{"formula": "hydroxylated (-111) surface of monoclinic HfO2 with 2.3 terminal and 2.3 bridging OH groups per nm²", "case": "Fe atom (in C4FeO4; bonded to 4 C, and to O of the surface) of the adsorbed product of the step Fe(CO)5 → Fe(CO)4* + CO, surface coverage 0.76 nm⁻²", "xc": "r²SCAN ΔSCF on r²SCAN+rVV10 geometries", "remark": "not checked against measurements; the product may have lower forms; less sure, as electrons probably drifted into a level that the hole pulls down; less sure for a transition metal in a compound", "core-level Fe 2p3/2 binding-energy shift (relative to Fe bonded to 5 C in gaseous Fe(CO)5) [eV]": -1.61, "final-state (screening) part of the Fe 2p3/2 shift (relative to Fe bonded to 5 C in gaseous Fe(CO)5) [eV]": -1.10}
{"formula": "C replacing an outer-sublayer N atom in free-standing monolayer WSi2N4", "xc": "hybrid DFT (HSE06)", "most stable charge with Fermi level in mid gap [e]": -1, "highest stable charge [e]": 0.00, "lowest stable charge [e]": -1}
{"formula": "anatase TiO2 with 1 La for Ti and 1 interstitial Li in 16 formula units", "case": "lowest arrangement found, stress-free, space group P1, the ideal anatase cell's axes a ≤ b", "xc": "DFT (PBEsol)", "remark": "the same calculation in r2SCAN+rVV10 missed its lab check; the cell is polar, so this may be a frozen ferroelectric's response", "soft-mode frequency along a [cm-1]": 231, "soft-mode frequency along b [cm-1]": 224, "soft-mode frequency along c [cm-1]": 297, "soft-mode share of the ionic permittivity along a": 0.37, "soft-mode share of the ionic permittivity along b": 0.43, "soft-mode share of the ionic permittivity along c": 0.19}
{"formula": "amorphous InGaZnO4 capped with amorphous Al2O3", "case": "O atom (bonded to 1 Zn at 1.93 Å, 2 Ga at 1.99 to 2.10 Å and 1 In at 2.14 Å; 2.4 Å from the defect's centre; 3.9 Å into the amorphous InGaZnO4 from the interface) at an O vacancy (charge 0; 3.9 Å into the amorphous InGaZnO4 from the interface) in a stack", "xc": "r²SCAN ΔSCF on HSE06 geometries", "remark": "atoms' shifts narrowly missed their lab check; one small model of the interface; includes a wider rearrangement of the stack", "core-level O 1s binding-energy shift (relative to the same atom without the defect) [eV]": -0.27}
{"formula": "amorphous indium gallium zinc oxide with an atomic ratio of In:Ga:Zn = 1:3:2", "case": "Zn atom (bonded to 4 O; 3.26 Å from the defect) at an O vacancy (charge +2; the missing O was bonded to 1 In and 2 Ga; nearest metals Ga at 2.4 Å, In at 2.5 Å, Ga at 2.5 Å, Zn at 2.9 Å and Zn at 3.3 Å)", "xc": "DFT (r2SCAN)", "remark": "such values missed their lab check; a learned potential made the glass", "quadrupole coupling C_Q of ⁶⁷Zn [MHz]": 19.3, "field-gradient asymmetry η": 0.69}
{"formula": "indium gallium zinc oxide", "sg": "R3m", "case": "Gd-on-In substitution (Gd_In), 1 × 10²⁰ neutral defects per cm³, ordered configuration, averaged over crystal directions", "xc": "r²SCAN + T-matrix and Boltzmann transport", "remark": "this method missed its lab check; the real, disordered material conducts heat much less well", "lattice thermal conductivity at 300 K (free paths limited by boundaries to 20 nm) [W/(m K)]": 5.37, "lattice thermal conductivity at 300 K (free paths limited by boundaries to 100 nm) [W/(m K)]": 9.32, "lattice thermal conductivity at 300 K (free paths limited by boundaries to 1000 nm) [W/(m K)]": 15.4}
{"formula": "gas-phase formation of Si(CH3)3(OCH2CH3) and HCl from SiCl(CH3)3 and CH3CH2OH by protonolysis", "xc": "transition-state theory with Eckart tunneling on PBE0-D3(BJ)//ωB97X-D3(BJ)", "remark": "the same calculation in ωB97M-V missed its lab check on rates", "log10 of the rate constant in cm³ molecule⁻¹ s⁻¹ (100 °C, high-pressure limit)": -28.3, "log10 of the rate constant in cm³ molecule⁻¹ s⁻¹ (200 °C, high-pressure limit)": -25.6, "log10 of the rate constant in cm³ molecule⁻¹ s⁻¹ (300 °C, high-pressure limit)": -23.8, "log10 of the rate constant in cm³ molecule⁻¹ s⁻¹ (400 °C, high-pressure limit)": -22.5}
{"formula": "luzonite Ga3AlAs4", "sg": "P-43m", "case": "Sn on As's site, an ordered alloy", "xc": "r²SCAN with HSE06 band edges", "remark": "this method missed its lab check", "transition level above valence band (0/-1) [eV]": 0.43, "transition level below conduction band (0/-1) [eV]": 1.24}
{"formula": "cyclo[CH2CH2CH2CHCH] on the Al/Cu-terminated η2-CuAl(001) surface (b < c < a setting)", "xc": "detailed balance with unit sticking on rev-vdW-DF2", "remark": "this method missed its lab check on binding energies", "log10 of the desorption rate constant in s⁻¹ (200 °C)": 4.3, "log10 of the desorption rate constant in s⁻¹ (300 °C)": 6.6, "log10 of the desorption rate constant in s⁻¹ (400 °C)": 8.2}
{"formula": "zinc-blende AlAs", "sg": "F-43m", "case": "Cu on Al's site, charge -2, atom: As with 1 Cu at 2.39 Å and 3 Al at 2.41 Å, 2.4 Å from the defect", "xc": "PBEsol ΔSCF on r²SCAN geometries", "remark": "such values missed their lab check; one k-point can split like atoms by about 0.3 eV", "core-level As 3d binding-energy shift (relative to the perfect crystal) [eV]": -1.09}
{"formula": "a-MgAl2O4", "case": "one Kr atom, at rest in the lowest-energy site of one cell, centered 2.12 Å from the nearest atom of the pristine glass, shortest contact Kr–O 2.61 Å", "xc": "r²SCAN+rVV10", "remark": "a learned potential made the glass; bonds of the glass change", "harmonic wavenumber of the guest with the glass held still (highest mode) [cm-1]": 200, "harmonic wavenumber of the guest with the glass held still (2nd highest mode) [cm-1]": 120, "harmonic wavenumber of the guest with the glass held still (3rd highest mode) [cm-1]": 70}
{"formula": "reconstructed α-cristobalite SiO2(101) with NH2, after replacing 1.2 NH2 per nm² by F", "case": "surface area of 1.63 nm² per cell", "xc": "HSE06//r²SCAN+rVV10", "remark": "the surface is metastable, as it has a lower form", "highest occupied level of the slab's upper half (relative to vacuum) [eV]": -6.92, "lowest unoccupied level of the slab's upper half (relative to vacuum) [eV]": -0.80}
{"formula": "(111) superlattice composed of the perovskites BaTiO3 and CaTiO3", "case": "1 and 1 cation planes in turn, stress-free, space group R3", "xc": "DFT (PBEsol)", "remark": "not checked against measurements", "lowest zone-center optical phonon (40-atom cell, no LO-TO splitting) [cm-1]": 100, "highest zone-center optical phonon (40-atom cell, no LO-TO splitting) [cm-1]": 792}
{"formula": "zinc-blende gallium arsenide", "case": "Mg–As complex (Mg_Ga–As_Ga), energetically preferred configuration in each charge state", "xc": "DFT (r2SCAN)", "transition level above valence band (0/-1) [eV]": 0.79, "pressure coefficient of the transition level's height above the valence band (0/-1) [meV/GPa]": 21, "pressure coefficient of the transition level's depth below the conduction band (0/-1) [meV/GPa]": 89}
{"formula": "Si0.5Ge0.5(100) dimer row with OH on Si and H on Ge in every dimer, alternating side to side", "case": "those unreacted Ge-H bonds that were held in place (2 per cell) around the step O-H* + MoO2Cl2 → O-MoO2Cl* + HCl, in-plane cell area of 1.2 nm²", "xc": "finite-field PBEsol", "remark": "not checked against measurements; one random arrangement of the alloy; each bond is taken as a local mode", "summed infrared intensity of their stretches (before the step, field normal to the surface) [km/mol]": 54}
{"formula": "the aqueous cleavage of the W-O bond of WO2(OH)-OWO2OH (a cluster model of WO3) by F⁻", "case": "1 further explicit water, etchant at 1 mol/L, a path on which the metal first binds the new group", "xc": "ωB97M-V/SMD//B3LYP-D4", "remark": "this method missed its lab check; in ωB97M-V/SMD it lies below a neighboring minimum, so is no barrier from that side; includes the metal's uptake of water; the metal may hold too few waters; with so few waters the separated reactants lie too high, so the etchant seems too reactive; forms with a further bridge, which can be much lower, were left out", "Gibbs energy of the second transition state relative to the separated reactants (W-O forms, W-O breaks and H transfer, 25 °C) [kJ/mol]": -64.2}
{"formula": "single oxygen vacancy flanked by 2 N that substitute for 2 O, near the interface of amorphous La2O3 on amorphous SiO2", "case": "z = 1.8 Å into amorphous La2O3, with z = 0 at interface 1", "xc": "DFT (r2SCAN)", "remark": "one site in one model; a metastable level in HSE06; the glass itself may hold the carrier; involves a charge at which two N have bonded as N2 or its anion; the defect moves or rebonds away from this site; includes a wider rearrangement of the stack; an unsure charge correction; the same calculation in HSE06 missed its lab check", "transition level above valence band of amorphous La2O3 (+2/+1) [eV]": 3.59}
{"formula": "beta-silicon nitride", "sg": "P63/m", "case": "Tc-on-Si substitution (Tc_Si), net spin moment: 1 μB for charge 0, 0 μB for charge -1", "xc": "DD-r²SCAN", "remark": "such values missed their lab check", "vertical emission energy if radiative (electron capture at charge 0) [eV]": 2.58, "vertical photoionization energy (electron release from charge -1) [eV]": 3.97, "vertical emission energy if radiative (hole capture at charge -1) [eV]": 2.99, "vertical photoionization energy (hole release from charge 0) [eV]": 4.37}
{"formula": "polar Pca2₁ HfO2 with cation-site fractions of 6.25% Ca and 12.5% Nb", "case": "stress-free, one Hf26Nb4Ca2O64 SQS, homogeneous ferroelectric reversal, oxygen shifting across the cation planes via the Pbcm phase", "xc": "DFT (r2SCAN)", "remark": "the same calculation in r2SCAN+rVV10 missed its lab check; real films switch at far lower fields", "intrinsic coercive field from the path's steepest slope (forward) [MV/cm]": 17.6, "intrinsic coercive field from the path's steepest slope (backward) [MV/cm]": 21.1}
{"formula": "oxygen interstitial close to the amorphous HfO2/amorphous SiO2 interface", "case": "distance to interface 1 = 5.3 Å, in a-HfO2, CN(O) = 2 at q = +2, CN(Hf) = 3 at q = -2", "xc": "HISS", "remark": "one site in one model; a metastable level in HSE06; the same calculation in HSE06 missed its lab check", "transition level above valence band of amorphous HfO2 (+2/+1) [eV]": 1.97}
{"formula": "cubic BAs", "sg": "F-43m", "case": "Sr on B's site, with the pure elements as reservoirs", "xc": "hybrid DFT (HSE06)", "remark": "not converged with the cell's size; not checked against measurements", "formation energy with Fermi level at valence band top (charge +1) [eV]": 5.70}
{"formula": "gaseous W(CO)3(N2)", "case": "name: tricarbonyl(dinitrogen)tungsten", "xc": "CCSD(T)//ωB97X-D3(BJ)", "remark": "not checked against measurements", "vertical ionization energy [eV]": 8.00, "adiabatic ionization energy [eV]": 7.92, "vertical electron affinity [eV]": 1.63, "adiabatic electron affinity [eV]": 1.72, "anion vertical detachment energy [eV]": 2.13}
{"formula": "amorphous In-Zn-O with In:Zn = 1:1", "case": "O atom (bonded to 2 In and 2 Zn; 2.86 Å from the defect) at an O vacancy holding two H (charge +2; as one H on metal and a hydroxyl; the missing O was bonded to 3 In and 1 Zn; nearest metals Zn at 1.8 Å, In at 2.2 Å, In at 2.3 Å, In at 2.8 Å and In at 3.0 Å)", "xc": "DFT (r2SCAN)", "remark": "not checked against measurements; a learned potential made the glass; without the cell's charged background, about 0.2 eV higher per unit of positive charge; with the core hole its sign may differ", "initial-state O 1s binding-energy shift (relative to its element's mean in the defect-free film) [eV]": 0.40, "initial-state O 1s binding-energy shift (relative to the same atom without the defect) [eV]": 0.20}
{"formula": "wurtzite-structure ZnO containing 16.7 at.% sodium and 16.7 at.% boron relative to total cations", "case": "zero stress, single Zn32Na8B8O48 SQS, homogeneous polarization switching via the nonpolar h-BN-like phase", "xc": "DFT (r2SCAN)", "remark": "not checked against measurements", "switching barrier [meV per formula unit]": 149.5, "energy of the reversed state relative to the start, with the dopants left in place [meV per formula unit]": 7.9, "spontaneous polarization (half the charge switched along c) [μC/cm²]": 87.8}